crystal	case	theory	remark	result
N-decorated V_O near the interface between amorphous Al2O3 and the (-201) face of β-Ga2O3	0.7 Å into the amorphous Al2O3 from interface 2	HISS	one site in one model; a lower structure may be missing; includes a wider rearrangement of the stack; an unsure charge correction; not checked against measurements	passivation reaction energy (negative if exothermic) exchanging atoms with N2 molecules (Fermi level at mid-gap of β-Ga2O3) 3.21 eV; passivation reaction energy (negative if exothermic) from NH3, releasing 3/2 H2 (Fermi level at mid-gap of β-Ga2O3) 4.43 eV
missing O atom with N added, near the boundary of amorphous Al2O3 on amorphous InGa3Zn2O8	0.8 Å into the amorphous InGa3Zn2O8 from interface 2	HSE06 hybrid DFT	one site in one model; a lower structure may be missing; the passivant doesn't stay bonded at the defect; includes a wider rearrangement of the stack; an unsure charge correction; not checked against measurements	passivation reaction energy (negative if exothermic) exchanging atoms with N2 molecules (Fermi level at mid-gap of amorphous InGa3Zn2O8) 1.49 eV; passivation reaction energy (negative if exothermic) from NH3, releasing 3/2 H2 (Fermi level at mid-gap of amorphous InGa3Zn2O8) 2.60 eV
an O vacancy with added N near the interface of amorphous HfO2 on amorphous In2O3	2.0 Å into the amorphous HfO2 from interface 1	HISS	one site in one model; a lower state of another sort isn't counted; a lower structure may be missing; the defect moves or rebonds away from this site; includes a wider rearrangement of the stack; not checked against measurements	passivation reaction energy (negative if exothermic) exchanging atoms with N2 molecules (Fermi level at mid-gap of amorphous In2O3) 0.01 eV; passivation reaction energy (negative if exothermic) from NH3, releasing 3/2 H2 (Fermi level at mid-gap of amorphous In2O3) 1.23 eV
oxygen vacancy with N added, close to the interface between SiO2 and Si(001) (model 3)	0.4 Å into the amorphous SiO2 from interface 1	r2SCAN meta-GGA	one site in one model; the defect moves or rebonds away from this site; not checked against measurements	passivation reaction energy (negative if exothermic) exchanging atoms with N2 molecules (Fermi level at mid-gap of Si) -1.78 eV; passivation reaction energy (negative if exothermic) from NH3, releasing 3/2 H2 (Fermi level at mid-gap of Si) -0.79 eV
V_S–N pair near the amorphous Al2O3/1L MoS2 heterointerface	1.5 Å into the monolayer MoS2 from interface 1	r2SCAN+rVV10	one site in one model; not checked against measurements	passivation reaction energy (negative if exothermic) exchanging atoms with N2 molecules (Fermi level at mid-gap of monolayer MoS2) -1.34 eV; passivation reaction energy (negative if exothermic) from NH3, releasing 3/2 H2 (Fermi level at mid-gap of monolayer MoS2) -0.34 eV
an O vacancy with added N near the interface of amorphous HfO2 on amorphous InGaZn4O7	2.7 Å into the amorphous InGaZn4O7 from interface 1	HSE06 hybrid DFT	one site in one model; includes a wider rearrangement of the stack; a lower state of another sort isn't counted; a lower structure may be missing; the passivant doesn't stay bonded at the defect; an unsure charge correction; its depth differs with its charge; not checked against measurements	passivation reaction energy (negative if exothermic) exchanging atoms with N2 molecules (Fermi level at mid-gap of amorphous InGaZn4O7) -0.31 eV; passivation reaction energy (negative if exothermic) from NH3, releasing 3/2 H2 (Fermi level at mid-gap of amorphous InGaZn4O7) 0.81 eV